Simulation summary

At the r2SCAN level, Ta₂WCu in P4/mmm, tetragonal (remark: metallic, and in good metals electrons carry most of the heat) shows a K/μ of 3.77, a longitudinal acoustic velocity of 4.33 km s⁻¹, a transverse elastic wave velocity v_t of 1.92 km s⁻¹, an average acoustic velocity of 2.16 km s⁻¹, a Debye temp. of 256 K and a minimum lattice thermal conductivity of 0.72 W/m-K.
According to r²SCAN+U, 12R-Cs₂NaFeF₆ has a K/μ of 1.98, a longitudinal acoustic velocity of 3.82 km s⁻¹, a transverse elastic wave velocity v_t of 2.10 km s⁻¹, an average acoustic velocity of 2.34 km s⁻¹, a Debye temp. of 270 K and a minimum lattice thermal conductivity of 0.67 W/m-K.
According to r²SCAN+U, Ca2CrReO6 in P21/c has a K/μ of 2.05, a longitudinal acoustic velocity of 7.12 km s⁻¹, a transverse elastic wave velocity v_t of 3.87 km s⁻¹, an average acoustic velocity of 4.32 km s⁻¹, a Debye temp. of 575 K and a minimum lattice thermal conductivity of 1.7 W/m-K.
At the r²SCAN+rVV10 level, BaSr₂Te₃ in P3̄m1, trigonal shows a K/μ of 1.64, a longitudinal acoustic velocity of 3.59 km s⁻¹, a transverse elastic wave velocity v_t of 2.08 km s⁻¹, an average acoustic velocity of 2.31 km s⁻¹, a Debye temp. of 203 K and a minimum lattice thermal conductivity of 0.38 W/m-K.
According to r²SCAN+rVV10, alumohydrocalcite (CaAl₂(CO₃)₂(OH)₄·4H₂O) has a K/μ of 2.28, a longitudinal acoustic velocity of 6.20 km s⁻¹, a transverse elastic wave velocity v_t of 3.26 km s⁻¹, an average acoustic velocity of 3.65 km s⁻¹, a Debye temp. of 538 K and a minimum lattice thermal conductivity of 1.7 W/m-K.
According to r2SCAN, Sr₂MnS₂F₂ in P4̄m2, tetragonal has a K/μ of 1.80, a longitudinal acoustic velocity of 5.17 km s⁻¹, a transverse elastic wave velocity v_t of 2.92 km s⁻¹, an average acoustic velocity of 3.25 km s⁻¹, a Debye temp. of 359 K and a minimum lattice thermal conductivity of 0.84 W/m-K.
At the r2SCAN level, Ag2GaAlO4 in P-3m1 shows a K/μ of 3.05, a longitudinal acoustic velocity of 5.94 km s⁻¹, a transverse elastic wave velocity v_t of 2.84 km s⁻¹, an average acoustic velocity of 3.19 km s⁻¹, a Debye temp. of 421 K and a minimum lattice thermal conductivity of 1.3 W/m-K.
At the r2SCAN level, potassium bismuth double tungstate in C2/c, monoclinic shows a K/μ of 2.66, a longitudinal acoustic velocity of 4.26 km s⁻¹, a transverse elastic wave velocity v_t of 2.13 km s⁻¹, an average acoustic velocity of 2.39 km s⁻¹, a Debye temp. of 297 K and a minimum lattice thermal conductivity of 0.82 W/m-K.
At the r2SCAN level, Y₃Mg₃Pt₂Ag in P6̄2m, hexagonal (remark: metallic, and in good metals electrons carry most of the heat) shows a K/μ of 3.27, a longitudinal acoustic velocity of 4.01 km s⁻¹, a transverse elastic wave velocity v_t of 1.87 km s⁻¹, an average acoustic velocity of 2.10 km s⁻¹, a Debye temp. of 224 K and a minimum lattice thermal conductivity of 0.55 W/m-K.
According to r2SCAN, Si₃C in P4̄m2, tetragonal (remark: metallic, and in good metals electrons carry most of the heat) has a K/μ of 1.35, a longitudinal acoustic velocity of 9.81 km s⁻¹, a transverse elastic wave velocity v_t of 5.99 km s⁻¹, an average acoustic velocity of 6.61 km s⁻¹, a Debye temp. of 804 K and a minimum lattice thermal conductivity of 2.0 W/m-K.
According to r2SCAN, ZrPdZnAl in F-43m (remark: metallic, and in good metals electrons carry most of the heat) has a K/μ of 3.93, a longitudinal acoustic velocity of 5.04 km s⁻¹, a transverse elastic wave velocity v_t of 2.20 km s⁻¹, an average acoustic velocity of 2.48 km s⁻¹, a Debye temp. of 291 K and a minimum lattice thermal conductivity of 0.81 W/m-K.
At the r2SCAN level, CrRu₅ in Cm, monoclinic (remark: metallic, and in good metals electrons carry most of the heat) shows a K/μ of 1.60, a longitudinal acoustic velocity of 6.69 km s⁻¹, a transverse elastic wave velocity v_t of 3.91 km s⁻¹, an average acoustic velocity of 4.34 km s⁻¹, a Debye temp. of 544 K and a minimum lattice thermal conductivity of 1.4 W/m-K.
At the r2SCAN level, CaAu₂Ga₂ in I4/mmm, tetragonal (remark: metallic, and in good metals electrons carry most of the heat) shows a K/μ of 4.77, a longitudinal acoustic velocity of 3.34 km s⁻¹, a transverse elastic wave velocity v_t of 1.35 km s⁻¹, an average acoustic velocity of 1.53 km s⁻¹, a Debye temp. of 166 K and a minimum lattice thermal conductivity of 0.45 W/m-K.
At the r2SCAN level, AgAlSeS in Cc, monoclinic shows a K/μ of 3.30, a longitudinal acoustic velocity of 4.45 km s⁻¹, a transverse elastic wave velocity v_t of 2.07 km s⁻¹, an average acoustic velocity of 2.33 km s⁻¹, a Debye temp. of 244 K and a minimum lattice thermal conductivity of 0.59 W/m-K.
At the r2SCAN level, CsZn₄P₃ in P4/mmm, tetragonal shows a K/μ of 1.55, a longitudinal acoustic velocity of 4.14 km s⁻¹, a transverse elastic wave velocity v_t of 2.44 km s⁻¹, an average acoustic velocity of 2.71 km s⁻¹, a Debye temp. of 290 K and a minimum lattice thermal conductivity of 0.65 W/m-K.
According to r2SCAN, Nd₃ReO₇ in Cmcm, orthorhombic has a K/μ of 1.99, a longitudinal acoustic velocity of 5.54 km s⁻¹, a transverse elastic wave velocity v_t of 3.04 km s⁻¹, an average acoustic velocity of 3.39 km s⁻¹, a Debye temp. of 418 K and a minimum lattice thermal conductivity of 1.1 W/m-K.
At the r2SCAN level, Pd₄Zn in R3̄m, rhombohedral (remark: metallic, and in good metals electrons carry most of the heat) shows a K/μ of 2.97, a longitudinal acoustic velocity of 4.72 km s⁻¹, a transverse elastic wave velocity v_t of 2.27 km s⁻¹, an average acoustic velocity of 2.56 km s⁻¹, a Debye temp. of 311 K and a minimum lattice thermal conductivity of 0.86 W/m-K.
According to r²SCAN+U, BiMnNbO₅ in P1̄, triclinic has a K/μ of 1.84, a longitudinal acoustic velocity of 3.77 km s⁻¹, a transverse elastic wave velocity v_t of 2.12 km s⁻¹, an average acoustic velocity of 2.36 km s⁻¹, a Debye temp. of 283 K and a minimum lattice thermal conductivity of 0.72 W/m-K.
According to r2SCAN, Ti₃Pt₂Au in P4/mmm, tetragonal (remark: metallic, and in good metals electrons carry most of the heat) has a K/μ of 2.27, a longitudinal acoustic velocity of 4.83 km s⁻¹, a transverse elastic wave velocity v_t of 2.54 km s⁻¹, an average acoustic velocity of 2.84 km s⁻¹, a Debye temp. of 337 K and a minimum lattice thermal conductivity of 0.87 W/m-K.
According to r2SCAN, Sr₃Zn₄Al₂ in C2/m, monoclinic (remark: metallic, and in good metals electrons carry most of the heat) has a K/μ of 1.85, a longitudinal acoustic velocity of 3.96 km s⁻¹, a transverse elastic wave velocity v_t of 2.22 km s⁻¹, an average acoustic velocity of 2.47 km s⁻¹, a Debye temp. of 252 K and a minimum lattice thermal conductivity of 0.55 W/m-K.
At the r2SCAN level, MgTiN2 in I41/amd shows a K/μ of 1.34, a longitudinal acoustic velocity of 10.4 km s⁻¹, a transverse elastic wave velocity v_t of 6.34 km s⁻¹, an average acoustic velocity of 7.00 km s⁻¹, a Debye temp. of 978 K and a minimum lattice thermal conductivity of 2.8 W/m-K.
At the r2SCAN level, Y2Ag2Au in I4/mmm (remark: metallic, and in good metals electrons carry most of the heat) shows a K/μ of 2.84, a longitudinal acoustic velocity of 3.80 km s⁻¹, a transverse elastic wave velocity v_t of 1.86 km s⁻¹, an average acoustic velocity of 2.09 km s⁻¹, a Debye temp. of 222 K and a minimum lattice thermal conductivity of 0.53 W/m-K.
According to r2SCAN, ZrNi₂Si₃ in I4/mmm, tetragonal (remark: metallic, and in good metals electrons carry most of the heat) has a K/μ of 1.65, a longitudinal acoustic velocity of 7.34 km s⁻¹, a transverse elastic wave velocity v_t of 4.25 km s⁻¹, an average acoustic velocity of 4.71 km s⁻¹, a Debye temp. of 583 K and a minimum lattice thermal conductivity of 1.5 W/m-K.
At the r2SCAN level, LuMoO₄Br in P1̄, triclinic shows a K/μ of 2.19, a longitudinal acoustic velocity of 4.19 km s⁻¹, a transverse elastic wave velocity v_t of 2.23 km s⁻¹, an average acoustic velocity of 2.49 km s⁻¹, a Debye temp. of 288 K and a minimum lattice thermal conductivity of 0.72 W/m-K.
According to r2SCAN, Mg₄Pd₂PtAu in R3̄m, rhombohedral (remark: metallic, and in good metals electrons carry most of the heat) has a K/μ of 3.98, a longitudinal acoustic velocity of 3.98 km s⁻¹, a transverse elastic wave velocity v_t of 1.73 km s⁻¹, an average acoustic velocity of 1.95 km s⁻¹, a Debye temp. of 230 K and a minimum lattice thermal conductivity of 0.65 W/m-K.
At the r2SCAN level, TiSn₇O₁₆ in Immm, orthorhombic shows a K/μ of 2.10, a longitudinal acoustic velocity of 7.21 km s⁻¹, a transverse elastic wave velocity v_t of 3.89 km s⁻¹, an average acoustic velocity of 4.34 km s⁻¹, a Debye temp. of 567 K and a minimum lattice thermal conductivity of 1.6 W/m-K.
At the r²SCAN+rVV10 level, La6Ge2AsSe3 in C2/m (remark: metallic, and in good metals electrons carry most of the heat) shows a K/μ of 1.68, a longitudinal acoustic velocity of 4.47 km s⁻¹, a transverse elastic wave velocity v_t of 2.57 km s⁻¹, an average acoustic velocity of 2.86 km s⁻¹, a Debye temp. of 275 K and a minimum lattice thermal conductivity of 0.56 W/m-K.
At the r²SCAN+U level, V₅W₃O₂₀ in P1, triclinic shows a K/μ of 2.31, a longitudinal acoustic velocity of 6.02 km s⁻¹, a transverse elastic wave velocity v_t of 3.15 km s⁻¹, an average acoustic velocity of 3.53 km s⁻¹, a Debye temp. of 450 K and a minimum lattice thermal conductivity of 1.3 W/m-K.
According to r2SCAN, Bi₂CuTiO₆ in P2₁/c, monoclinic has a K/μ of 2.35, a longitudinal acoustic velocity of 4.76 km s⁻¹, a transverse elastic wave velocity v_t of 2.48 km s⁻¹, an average acoustic velocity of 2.77 km s⁻¹, a Debye temp. of 358 K and a minimum lattice thermal conductivity of 1.0 W/m-K.
According to r2SCAN, La₄Ir₂Pt in I4̄2d, tetragonal (remark: metallic, and in good metals electrons carry most of the heat) has a K/μ of 3.82, a longitudinal acoustic velocity of 3.04 km s⁻¹, a transverse elastic wave velocity v_t of 1.34 km s⁻¹, an average acoustic velocity of 1.51 km s⁻¹, a Debye temp. of 151 K and a minimum lattice thermal conductivity of 0.36 W/m-K.
At the r²SCAN+rVV10 level, C₂H₈N₄O₄Se in P1̄, triclinic shows a K/μ of 2.25, a longitudinal acoustic velocity of 3.94 km s⁻¹, a transverse elastic wave velocity v_t of 2.08 km s⁻¹, an average acoustic velocity of 2.32 km s⁻¹, a Debye temp. of 329 K and a minimum lattice thermal conductivity of 1.0 W/m-K.
According to r²SCAN+rVV10, SnGe2As4 in P-42m has a K/μ of 1.74, a longitudinal acoustic velocity of 4.15 km s⁻¹, a transverse elastic wave velocity v_t of 2.37 km s⁻¹, an average acoustic velocity of 2.63 km s⁻¹, a Debye temp. of 269 K and a minimum lattice thermal conductivity of 0.58 W/m-K.